DFT results

bare amorphous InGaZnO4, surface Zn atom (bonded to 5 O; 3.0 Å below the adsorbate-free surface's top heavy atom) beside reacted AlEt3 (split into C4H10Al (on O) and C2H5 (on Ga)), coverage 0.86 per nm²; r²SCAN+rVV10 (remark: one small patch, and a learned potential made the glass; other products may be lower); d_min(Zn–O): 1.95 Å; Zn-O bond length (max): 2.25 Å